Crystal, Symmetry, Method, Remark, Formation energy per atom [eV atom⁻¹]
hexagonal Zr6MnBi2, "P-62m, #189", vdW-DF-cx, doubtful: it includes the strain energy of another functional's geometry, -0.31
YMn3AlGa3O12, R-3, r²SCAN, not the ground state, -2.45
monoclinic Pd2SeTe3, "P21, #4", LDA, doubtful: it includes the strain energy of another functional's geometry, -0.25
orthorhombic RuBiO4, "Cmcm, #63", rSCAN, doubtful: it includes the strain energy of another functional's geometry, -1.19
trigonal Hf3Zr4TaN8, "P3m1, #156", HSE06, doubtful: it includes the strain energy of another functional's geometry, -1.77
Mg6Zn2S3O2SeTe2, Pmm2, MACE-MPA-0 (machine-learned potential), doubtful: it relaxed to a cell whose proportions differ from the given one's by over 8%, -1.20
monoclinic Ca2CuF8, "C2/m, #12", SevenNet-0+D3(BJ) (machine-learned potential), -, -2.63
rhombohedral Co3GaIn3, "R-3m, #166", PBEsol, -, 0.00
MgBe2Te3, Cc, PET-OMat-S+D3(BJ) (machine-learned potential), -, -0.44
monoclinic Zr2IrP, "P21/m, #11", rev-vdW-DF2, doubtful: it includes the strain energy of another functional's geometry, -1.11
triclinic La4Y2PSb5, "P-1, #2", HSE06, doubtful: it includes the strain energy of another functional's geometry, -1.50
tetragonal CaIr4Si2, "P42/mnm, #136", PBEsol, -, -0.66
ScZr2Al, P4/mmm, PBEsol, -, -0.29
tetragonal Mg4PdAl, "I422, #97", LDA, doubtful: it includes the strain energy of another functional's geometry, -0.31
tetragonal TiZn, "P4/mmm, #123", PBEsol, -, -0.22
TaW2ReSe8, Pmm2, r2SCAN+D3(BJ), -, -0.59